Computed values

r2SCAN gives Zr5Ru4Co in P4/mmm (at 9 GPa) a change in volume of -4.335 %.

r2SCAN predicts that CeIrAl4Ga2 in P4/mmm (at 1.5 GPa) has a change in volume of -1.352 %.

r2SCAN gives Ru2NiCuAl2 in P4mm (at 20 GPa) a change in volume of -7.714 %.

r2SCAN predicts that Pd2AuTl in P42/mmc (at 6 GPa) has a change in volume of -3.879 %.

HSE06+D3 predicts that Ga5Al3Se7S in P3m1 (at 0.5 GPa) has a change in volume of -2.303 %.

HSE06 gives LaSH in P-6m2 (at 9 GPa) a change in volume of -8.596 %.

HSE06+D3 gives In4Ga2Te3Se3 in P3m1 (at 8 GPa) a change in volume of -17.71 %.

r2SCAN gives OsBi6O12 in R-3 (at 12 GPa) a change in volume of -8.964 %.

r2SCAN gives TaNbC2 in P-3m1 (at 12 GPa) a change in volume of -4.215 %.

HSE06 predicts that MgZn6S6Se in R3m (at 0.5 GPa) has a change in volume of -0.666 %.

r2SCAN gives Ti5Te4 in I4/m (at 1 GPa) a change in volume of -1.389 %.

HSE06+D3 gives CClN in I4mm (at 6 GPa) a change in volume of -30.83 %.